[DFT (PBEsol)] SmAsTe [Pnma], (010) surface, 8.1 Å film: specific surface energy = 0.82 J m⁻²
[r2SCAN meta-GGA] scheelite CaWO4, Zr_Ca, 25% Zr (remark: doubtful: the moment doesn't fit the electron count, so bands are partly filled on this k-mesh): total magnetic moment per cell = 1.259 μ_B, maximum site-projected spin moment = 0.469 μ_B
[HSE12] Ba2PI [R-3m], neutral Ba vacancy, 28-atom cell: calculated largest gap near EF = 1.174 eV, calculated highest occupied to lowest unoccupied eigenvalue gap = 0.735 eV, total magnetic moment per cell = 2 μ_B, maximum site-projected spin moment = 0.243 μ_B
[r2SCAN meta-GGA] Ba2Au3CuAs4 [C222, orthorhombic]: a = 6.556 Å, b-axis length = 6.587 Å, c lattice constant = 10.43 Å
[rVV10] Hf2SnSSe5 [Cm, monoclinic], free-standing 2D crystal, 2 layers (remark: doubtful: the gap is so narrow that the bands may be crossed or inverted): calculated electronic band gap = 0.08 eV
[DFT-LDA] (110) MgCo3Al2 surface [P4/mmm, tetragonal], 6.1 Å film: net magnetic moment μ = 0.21 Bohr magnetons per atom
[PET-MAD-S 1.6 (machine-learned potential)] Pt8Ge [I4/mmm]: wavenumber of the lowest-lying optical phonon at the Brillouin zone centre (negative if imaginary) = 52.98 cm-1
[r2SCAN meta-GGA] AgCd2GaS2Se2 [Pm, monoclinic]: a = 6.830 Å, b-axis length = 4.086 Å, c lattice constant = 7.294 Å
[SG4] (100) LaCuNiGe2 surface [I-4m2, tetragonal], 8.3 Å film (remark: doubtful: it includes the strain energy of another functional's geometry): specific surface energy = 1.54 J m⁻²
[rev-vdW-DF2] 2H-WS2, La_W, 1 in 8 (remark: doubtful: the moment doesn't fit the electron count, so bands are partly filled on this k-mesh): total magnetic moment per cell = 1.824 μ_B, maximum site-projected spin moment = 0.255 μ_B
[HSE06 hybrid DFT] delafossite ScCuO2 [R-3m, rhombohedral], As_Cu, 1 in 7: a = 3.209 Å, c lattice constant = 17.34 Å, average distance from the impurity site to the 2 nearest atoms = 2.033 Å, relative change in mean atomic volume = 0.782 %
[HSE06 hybrid DFT] Ti2V4W3 [P-3m1], (10-11) surface, 10.2 Å film: calculated electronic band gap = 0.00 eV